Calculated properties

* gaseous Mo(O)Et4: PBE0-D3(BJ) μ 2.27 D, highest occupied molecular orbital (HOMO) energy -6.65 eV, theoretical frontier orbital energy gap 4.61 eV, zero-point vibrational energy (ZPVE) 689.5 kJ mol⁻¹, standard molar entropy at 298 K 515 J/(mol K), harmonic frequency of the strongest IR band 1024 cm⁻¹
* bare non-crystalline InGaZnO₄, surface Ga atom (bonded to 3 O, and to Cl of the adsorbate; 1.1 Å below the adsorbate-free surface's top heavy atom) beside reacted Si2Cl6 (split into Cl5Si2 (on O and Zn) and Cl (on Ga)), 0.86 nm⁻² coverage: r2SCAN ΔSCF on r2SCAN+rVV10 geometries (remark: its lab check passed, but had no case like this; one small patch, and a learned potential made the glass; other products may be lower) Ga 2p3/2 binding energy shift relative to the substrate peak 0.71 eV, Ga 2p3/2 BE shift from the substrate line (initial-state part only) 0.44 eV, final-state (screening) contribution to the Ga 2p3/2 binding energy shift from the substrate line 0.27 eV
* α-cristobalite SiO2(101) with 4.9 single silanols per nm², reaction O-H* + SiMe3(NC4H8) → O-SiMe3* + pyrrolidine (first ligand exchange), 1.63 nm² cell: r2SCAN+rVV10 (remark: this method missed its lab check on barriers; a higher saddle may lie on the way; a lower path may exist; the by-product is still bonded) reverse activation barrier measured from the adsorbed final state 0.02 eV
* dissociative attachment of a free electron to RuF₂(NH₂) (gas phase, products RuF(NH₂)⁻ and F): CCSD(T)//ωB97X-D3(BJ) (remark: not checked against measurements; a ground state's spin is unsure) thermodynamic threshold energy at 0 K 2.25 eV
* wurtzite AlN with La on 8.33% of the cation sites, with the dopants confined to every second basal plane, stress-free, Al44La4N48 cell, single domain: LDA (remark: not checked against measurements) second-order elastic constant C11 330 GPa, second-order elastic constant C12 137 GPa, second-order elastic constant C13 108 GPa, second-order elastic constant C33 350 GPa, second-order elastic constant C44 88 GPa
* H2O adsorbed on AlN(0001), with three F for every four top Al atoms, coverage 1.00 per nm², intact: r2SCAN+rVV10 (remark: the slab has an unscreened polarization field; a bond of the surface opens) net Bader charge of the adsorbate 0.00 e, E_vac(after adsorption) − E_vac(before adsorption) 0.21 eV
* gaseous Si(NH2)(OMe)⁺, doublet, cation of: amido(methoxo)silicon: ωB97X-D3(BJ) R_Si–N 1.648 Å, R_Si–O 1.566 Å, nitrogen–silicon–oxygen angle 117 °
* zinc blende GeSi, P in an interstitial position (Pᵢ), ordered structure, +1 charge state, defect concentration 1×10²⁰ cm⁻³, electron-phonon scattering neglected: r2SCAN + T-matrix and Boltzmann transport (remark: this method missed its lab check on dopants that give free carriers; the real, disordered material conducts heat much less well; rough, as an atom is too loosely held to be harmonic) reduction in lattice thermal conductivity at room temperature 59 %, excess thermal resistivity at room temperature 11 m K/kW
* HfZrO4 [Pc], Al on Hf's site next to a vacancy of O, polar orthorhombic phase, Hf and Zr in alternate (001) planes, charge 0, spin 1/2, on the O site with 2 Hf and 2 Zr at a mean 2.19 Å, about C1 symmetry, nucleus: Zr with 6 O at 2.04 to 2.28 Å, 3.45 Å from the atom with the most spin: r2SCAN on HSE06 geometries (remark: not checked against measurements) ⁹¹Zr nuclear quadrupole coupling constant (NQCC) 48.3 MHz
* organosilicate glass (SiCOH) with one methyl group to three Si (modelled as Si30C10O55H30), reaction Si-CH3 + HF → Si-F + CH4 of one molecule with one Si-CH3 bond, at one 1.83 Å bond picked for a low transition state, with the attacked Si bonded to 3 O and 1 C, and the leaving C to 3 H and 1 Si at angles of 109°, 111° and 113° to the bond: PBE0-D3(BJ) on r2SCAN+rVV10 geometries (remark: the same calculation in r2SCAN+rVV10 missed its lab check on reaction energies; the glass is a bond-switching model) ΔE_r (free gas + empty glass → reacted glass + free gaseous byproduct, < 0 if favorable) -1.33 eV
* the reaction Rh(acac)3* → Rh(CH3C(O)CHC(CH2)O)(acac)2* + H* on Rh(111) precovered with 0.6 acac per nm², 1.57 nm² cell, acac: acetylacetonate: r2SCAN+rVV10//rev-vdW-DF2 (remark: the same calculation in rev-vdW-DF2 missed its lab check on clean surfaces' barriers; any barrier to entering the layer is left out; the slab's lower magnetic state isn't used) E_TS − E(gas-phase reactant) -3.02 eV
* V_O–N complex near the a-Al₂O₃/a-InGa₃Zn₂O₈ interface, distance from interface 1 into the amorphous InGa₃Zn₂O₈: 0.3 Å: r²SCAN (remark: one site in one model; the glass itself may hold the carrier; the same calculation in HSE06 missed its lab check) Fermi level above the amorphous InGa₃Zn₂O₈ VBM at which charge states 0 and -1 have equal formation energy 1.59 eV
* clean Ru(0001), reaction [C6H13S]* + Ru(EtCp)2 → EtCp* + [C6H13S]Ru(EtCp) (Ru(EtCp)2 = bis(ethylcyclopentadienyl)ruthenium) at a full inhibitor layer of hexanethiol (bound by HexSH → C6H13S* + ½ H2; 5.7 per nm²), less one molecule per cell,, slab cell with a surface area of 1.57 nm²: optB88-vdW//r2SCAN+rVV10 (remark: not checked against measurements; an inhibitor lifts off the surface, over an unknown barrier; includes a rearrangement of the surface; the top may be a constrained point on the way into the layer) transition-state level, with the zero of energy at the separated reactants 2.90 eV
* gas-phase dissociative electron attachment e⁻ + SnMe3(OCH2CF3) → SnMe2(OCH2CF3)⁻ + CH3: r2SCAN-D4//ωB97X-D3(BJ) (remark: not checked against measurements) thermodynamic threshold energy at 0 K 0.45 eV
* ruthenium silicide (Ru₂Si) [Pnma, no. 62]: RPBE (remark: not checked against measurements) ρλ along the a axis at constant λ 15.7 ×10⁻¹⁶ Ω m², ρ₀λ product along b (constant mean free path approximation) 9.44 ×10⁻¹⁶ Ω m², ρλ along the c axis at constant λ 14.6 ×10⁻¹⁶ Ω m², (ρ₀λ)_avg, average over transport directions, constant mean free path 12.6 ×10⁻¹⁶ Ω m²
* a-HfO₂ (6.7 OH/nm²), imidazole adsorbed, slab cell with a surface area of 1.19 nm²: transition-state theory on r2SCAN+rVV10 (remark: not checked against measurements; one patch of a glass that a learned potential made) Arrhenius E_des for intact molecular desorption at 250 °C 1.39 eV, log10 of the prefactor of molecular desorption in s⁻¹ at 250 °C 17.6, log10 of the first-order rate constant for molecular desorption in s⁻¹ at 150 °C 1.0, log10 of the first-order rate constant for molecular desorption in s⁻¹ at 250 °C 4.2, log10 of the first-order rate constant for molecular desorption in s⁻¹ at 350 °C 6.3, log10 of the first-order rate constant for molecular desorption in s⁻¹ at 450 °C 7.8